Simulation summary

monoclinic CdSnO2 (space group P2_1/m) by PBE+rVV10L (remark: doubtful: it includes the strain energy of another functional's geometry) → formation energy -1.15 eV per atom
hexagonal TiWS2Se2 (space group P-6m2) by LDA → density of states within about 0.2 eV of the Fermi level 0.249 states/eV per atom